Simulation summary

compound & system & method & remark & r(Si···Cl) of the scissile bond in the transition structure [Å] & magnitude of the imaginary frequency at the transition state in the rigid-slab approximation [cm-1] & Bader charge on the adsorbate in the transition state (net) [e] & zero-point energy correction to the forward activation energy [eV] \\
\hline
Si2Cl6* dissociation into SiCl2SiCl3* and Cl* on Si-terminated Mo3Si(110) with 5.9 preadsorbed Br atoms per nm² & surface cell area 1.35 nm² & rev-vdW-DF2 & DFT didn't follow the whole path & 2.32 & 96 & -0.29 & -0.02 \\
SiH2Cl2* → SiH2Cl* + Cl* on CoSi(100) (Co/Si-terminated) with 0.6 nm⁻² of preadsorbed 1,4-diisopropyl-1,4-diazabutadiene & 1.56 nm² cell, iPr-dad: 1,4-diisopropyl-1,4-diazabutadiene & rev-vdW-DF2 & the barrier may be far too high, as the path may not begin at the reactant's lowest pose & 2.75 & 38 & -0.53 & -0.01 \\